compound; symmetry; theory; net magnetic moment μ [μB/atom]
PbO; P63mc; r²SCAN; 0.00